Simulation summary

An O atom (bonded to 1 In and 2 Ga; 1.71 Å from the defect) at interstitial H (charge -1; as a hydroxyl; nearest metals Zn at 2.5 Å, Ga at 2.6 Å, Ga at 2.6 Å, Zn at 2.7 Å and In at 3.0 Å) in InGaZnO4 (amorphous) was studied in DFT-r2SCAN (remark: not checked against measurements; a learned potential made the glass; it may ionize in a larger cell; metals trap two of the electrons, and in HSE06 such forms are almost never as stable as charge +1; includes a lasting rearrangement of the glass; without the cell's charged background, about 0.2 eV higher per unit of positive charge; with the core hole its sign may differ), where its initial-state chemical shift of the O 1s binding energy from its mean in the defect-free film equals 0.38 eV and its initial-state ΔBE(O 1s) vs. the same atom without the defect equals 0.59 eV.
Within DFT-r2SCAN, an O atom (bonded to 3 In and 1 Ga; 2.87 Å from the defect) at an O vacancy (charge 0; the missing O was bonded to 2 In and 2 Ga; nearest metals In at 2.0 Å, In at 2.0 Å, Ga at 2.1 Å, Ga at 2.5 Å and Ga at 3.1 Å) in amorphous In-Ga oxide (In:Ga = 1:5) (remark: not checked against measurements; a learned potential made the glass; with the core hole its sign may differ) is found to have an initial-state chemical shift of the O 1s binding energy from its mean in the defect-free film of -0.20 eV and an initial-state ΔBE(O 1s) vs. the same atom without the defect of -0.11 eV.
An O atom (bonded to 3 In and 1 Zn; 3.53 Å from the defect) at interstitial H (charge +1; as a hydroxyl; nearest metals Zn at 2.6 Å, In at 2.7 Å, Zn at 2.8 Å, In at 2.9 Å and In at 3.2 Å) in indium zinc oxide (amorphous, 5 In per 1 Zn) was studied in DFT-r2SCAN (remark: not checked against measurements; a learned potential made the glass; without the cell's charged background, about 0.2 eV higher per unit of positive charge; with the core hole its sign may differ), where its initial-state chemical shift of the O 1s binding energy from its mean in the defect-free film equals -0.16 eV and its initial-state ΔBE(O 1s) vs. the same atom without the defect equals -0.02 eV.
Within DFT-r2SCAN, an O atom (bonded to 1 Ga and 2 Zn; 1.95 Å from the defect) at interstitial H (charge +1; as a hydroxyl; nearest metals Zn at 2.2 Å, Zn at 2.5 Å, Zn at 2.5 Å, In at 2.7 Å and Zn at 3.1 Å) in amorphous In-Ga-Zn oxide (In:Ga:Zn = 1:1:2) (remark: not checked against measurements; a learned potential made the glass; without the cell's charged background, about 0.2 eV higher per unit of positive charge; with the core hole its sign may differ) is found to have an initial-state chemical shift of the O 1s binding energy from its mean in the defect-free film of -0.34 eV and an initial-state ΔBE(O 1s) vs. the same atom without the defect of 0.32 eV.
Within DFT-r2SCAN, an O atom (bonded to 3 In and 1 Ga; 3.34 Å from the defect) at an O vacancy holding one H (charge +1; as H on metal; the missing O was bonded to 3 In and 1 Zn; nearest metals In at 2.1 Å, In at 2.3 Å, Zn at 2.4 Å, In at 2.7 Å and Zn at 3.1 Å) in amorphous phase of In-Ga-Zn-O with 4:2:3 cation stoichiometry (remark: not checked against measurements; a learned potential made the glass; without the cell's charged background, about 0.2 eV higher per unit of positive charge; with the core hole its sign may differ) is found to have an initial-state chemical shift of the O 1s binding energy from its mean in the defect-free film of -0.18 eV and an initial-state ΔBE(O 1s) vs. the same atom without the defect of -0.03 eV.
An O atom (bonded to 2 Ga and 1 Zn; 3.84 Å from the defect) at an O vacancy holding two H (charge +2; as one H on metal and a hydroxyl; the missing O was bonded to 1 In, 1 Ga and 2 Zn; nearest metals Ga at 1.7 Å, Zn at 2.1 Å, Zn at 2.3 Å, In at 2.8 Å and Ga at 3.5 Å) in amorphous phase of In-Ga-Zn-O with 1:3:2 cation stoichiometry was studied in DFT-r2SCAN (remark: not checked against measurements; a learned potential made the glass; without the cell's charged background, about 0.2 eV higher per unit of positive charge; with the core hole its sign may differ), where its initial-state chemical shift of the O 1s binding energy from its mean in the defect-free film equals 0.37 eV and its initial-state ΔBE(O 1s) vs. the same atom without the defect equals 0.01 eV.
Within DFT-r2SCAN, an O atom (bonded to 2 In and 2 Zn; 3.62 Å from the defect) at an O vacancy (charge 0; the missing O was bonded to 2 In, 1 Ga and 1 Zn; nearest metals In at 1.5 Å, In at 1.7 Å, Ga at 2.3 Å, Zn at 2.9 Å and Ga at 3.4 Å) in amorphous phase of In-Ga-Zn-O with 3:1:2 cation stoichiometry (remark: not checked against measurements; a learned potential made the glass; includes a lasting rearrangement of the glass; with the core hole its sign may differ) is found to have an initial-state chemical shift of the O 1s binding energy from its mean in the defect-free film of 0.22 eV and an initial-state ΔBE(O 1s) vs. the same atom without the defect of -0.16 eV.
An O atom (bonded to 2 In and 2 Zn; to 1 In and 2 Zn without the defect; 3.88 Å from the defect) at interstitial H (charge -1; as a hydroxyl; nearest metals Zn at 2.5 Å, Zn at 2.6 Å, In at 2.7 Å, In at 2.9 Å and Zn at 2.9 Å) in amorphous In-Ga-Zn oxide (In:Ga:Zn = 2:1:3) was studied in DFT-r2SCAN (remark: not checked against measurements; a learned potential made the glass; it may ionize in a larger cell; metals trap two of the electrons, and in HSE06 such forms are almost never as stable as charge +1; without the cell's charged background, about 0.2 eV higher per unit of positive charge; with the core hole its sign may differ), where its initial-state chemical shift of the O 1s binding energy from its mean in the defect-free film equals -0.07 eV and its initial-state ΔBE(O 1s) vs. the same atom without the defect equals -0.18 eV.
An O atom (bonded to 1 In and 3 Zn; 3.57 Å from the defect) at interstitial H (charge -1; as H on metal; nearest metals In at 1.8 Å, Zn at 1.9 Å, In at 2.5 Å, In at 2.8 Å and Zn at 2.8 Å) in amorphous In-Zn oxide (In:Zn = 1:1) was studied in DFT-r2SCAN (remark: not checked against measurements; a learned potential made the glass; usually not the lowest form at this charge; without the cell's charged background, about 0.2 eV higher per unit of positive charge; with the core hole its sign may differ), where its initial-state chemical shift of the O 1s binding energy from its mean in the defect-free film equals 0.11 eV and its initial-state ΔBE(O 1s) vs. the same atom without the defect equals 0.17 eV.
Within DFT-r2SCAN, an O atom (bonded to 2 In and 2 Zn; 3.37 Å from the defect) at an O vacancy holding two H (charge +2; as one H on metal and a hydroxyl; the missing O was bonded to 3 In; nearest metals In at 2.1 Å, In at 2.2 Å, In at 2.9 Å, Zn at 3.5 Å and In at 3.6 Å) in amorphous In-Zn oxide (In:Zn = 1:5) (remark: not checked against measurements; a learned potential made the glass; without the cell's charged background, about 0.2 eV higher per unit of positive charge; with the core hole its sign may differ) is found to have an initial-state chemical shift of the O 1s binding energy from its mean in the defect-free film of 0.54 eV and an initial-state ΔBE(O 1s) vs. the same atom without the defect of 0.20 eV.
An O atom (bonded to 4 Ga; to 3 Ga without the defect; 3.08 Å from the defect) at an O vacancy (charge 0; the missing O was bonded to 4 Ga; nearest metals Ga at 1.4 Å, Ga at 2.0 Å, Ga at 2.1 Å, Ga at 2.2 Å and Ga at 3.4 Å) in Ga2O3 (amorphous) was studied in DFT-r2SCAN (remark: not checked against measurements; a learned potential made the glass; with the core hole its sign may differ), where its initial-state chemical shift of the O 1s binding energy from its mean in the defect-free film equals -0.04 eV and its initial-state ΔBE(O 1s) vs. the same atom without the defect equals -0.45 eV.
An O atom (bonded to 3 In and 1 Ga; 3.53 Å from the defect) at an O vacancy holding one H (charge +1; as H on metal; the missing O was bonded to 1 In and 2 Ga; nearest metals Ga at 1.7 Å, In at 2.2 Å, Ga at 2.8 Å, In at 3.4 Å and Ga at 3.6 Å) in indium gallium oxide (amorphous, 1 In per 1 Ga) was studied in DFT-r2SCAN (remark: not checked against measurements; a learned potential made the glass; includes a lasting rearrangement of the glass; without the cell's charged background, about 0.2 eV higher per unit of positive charge; with the core hole its sign may differ), where its initial-state chemical shift of the O 1s binding energy from its mean in the defect-free film equals -0.02 eV and its initial-state ΔBE(O 1s) vs. the same atom without the defect equals -0.21 eV.